At the r²SCAN level, Bi_Zr in a-Ni50Zr50 (average over sites) (remark: not checked against measurements; a learned potential made the glass; only 2 sites gave a value) shows a substitution energy (against bulk Bi and bulk Zr) of 0.24 eV.
According to rev-vdW-DF2, the reaction Al(CH3)(Cp)* → Al(CH3)* + (Cp)* on Al/Ru-terminated RuAl(110) has a Al-C distance in the transition state (breaking bond) of 2.73 Å, a magnitude of the transition state's imaginary frequency (rigid slab) of 121 cm-1, a net Bader charge on the adsorbate in the transition state of 0.27 e and a zero-point correction to the forward barrier of -0.02 eV.
At the DLPNO-CCSD(T)/CBS//B3LYP-D4 plus ωB97M-V/SMD solvation with no outer waters and a literature proton hydration energy level, the acid dissociation [Pt(C3H2O4)(H2O)2] ⇌ [Pt(C3H2O4)(OH)(H2O)]⁻ + H⁺ in water (ligand, in any protonation state: malonate) (remark: the same calculation in ωB97M-V/SMD missed its lab check; the method's mean absolute error on like measurements is 4.4 log units; a structure keeps a stray imaginary mode) shows a pKa at 25 °C of 5.4.
At the optB86b-vdW on r2SCAN geometries level, Ni diffusing interstitially in W (space group Pm-3n) (remark: not checked against measurements; activation energies built on it missed their lab check) shows a migration barrier (in all three dimensions) of 0.59 eV.
At the r2SCAN-D4//ωB97X-D3(BJ) level, the gas-phase conversion of Nb(CH3)3Cl2 to Nb(NH2NH)(CH3)3Cl via protonolysis by N2H4 with release of HCl (remark: the same calculation in ωB97M-V missed its lab check on transition metals' reaction enthalpies) shows a reaction enthalpy at 298 K of 10.0 kJ/mol.
According to rev-vdW-DF2, the reaction HCO* → CH* + O* on Sc/Si-terminated ScSi(010) (axes c < a < b) (remark: this method missed its lab check) has an activation barrier from the adsorbed reactant of 0.74 eV.
At the PBEsol on HSE06 geometries level, Nb at the Zr position neighboring C at the O position in m-ZrO2 (charge -2, spin 1/2, on the O site with 4 Zr at a mean 2.21 Å, about C1 symmetry, nucleus: Zr with 6 O at 2.08 to 2.30 Å and 1 C at 2.15 Å, 3.3 Å from the atom with the most spin) shows a net spin on the atom (in its Voronoi cell) of 0.002 electrons.
According to r²SCAN, an unsupported nanowire of diameter 1.07 nm with its axis along [2-1-10], made of TaSi2 (space group P6222) (30 atoms per unit cell, composition Ta10Si20) (remark: partly reconstructed from the ideal cut; magnetic here, unlike the bulk, perhaps spuriously; functionals differ widely on its moments) has a largest atomic magnetic moment of 0.19 μB, a lowest atomic magnetic moment (negative if opposed to the largest) of -0.01 μB and a net sum of the atomic magnetic moments (per 30-atom cell) of 0.47 μB.
At the binary-encounter-Bethe (BEB) theory on G0W0 levels//ωB97X-D3(BJ) level, gaseous CuCl2 (name: copper dichloride) (remark: not checked against measurements) shows an electron-impact ionization rate coefficient (Maxwellian electrons, kT = 2 eV) of 1.5e-16 m³/s, an electron-impact ionization rate coefficient (Maxwellian electrons, kT = 3 eV) of 1.5e-15 m³/s, an electron-impact ionization rate coefficient (Maxwellian electrons, kT = 5 eV) of 1.1e-14 m³/s and an electron-impact ionization rate coefficient (Maxwellian electrons, kT = 10 eV) of 6.2e-14 m³/s.
At the r²SCAN level, an excess nitrogen atom in a-Ti35Si22N43 (in one cell, at the highest saddle of the easiest endless path, with nearby atoms Si 1.74, Ti 2.12, Ti 2.19, Ti 2.26, Ti 2.46 Å away, without zero-point energy) (remark: not checked against measurements; exchange with the host's own atoms wasn't searched, and may be easier; for H in metallic glasses such barriers are mostly above the measured ones; a learned potential made the glass) shows an activation energy of permeation (per atom, from N2 gas) of -0.06 eV and an activation energy of diffusion of 2.46 eV.
At the r2SCAN molecular dynamics level, the Si primary knock-on atom (PKA) in Si3N4 (β-Si3N4 structure, 4-fold coordinated by N, 182-atom supercell at 0 K, PKA direction [-0.54 0.06 0.49 -1], 34° from the nearest bond direction, impact parameter 0.3 Å with the Si atom 3.0 Å ahead) (remark: not checked against measurements) shows an energy stored in the relaxed damage (after a recoil of 97.2 eV) of 20.05 eV and an energy stored in the relaxed damage (after a recoil of 106 eV) of 10.43 eV.
At the r²SCAN level, Li at the Ga position neighboring In at the Ga position in hexagonal GaN (charge -2, Cs symmetry, local vibrational mode: the 8th highest of 9, in a phonon gap) shows a share of the mode's kinetic energy (on the defect's Li) of 0.30, a share of the mode's kinetic energy (on an N 1.99 Å from the defect's Li) of 0.24, a share of the mode's kinetic energy (on an N 2.03 Å from the defect's Li) of 0.14, a share of the mode's kinetic energy (on a nearby In) of 0.03 and an angle of the motion from the c axis (for the defect's Li) of 88 degrees.